Computed values

| compound | space group | method | Debye temperature (elastic) [K] |
|---|---|---|---|
| CsInC2S6 | R-3, rhombohedral | DFT (PBEsol) | 207.7 |
| Sn3CGe2 | I-4m2, tetragonal | HSE12s | 314.0 |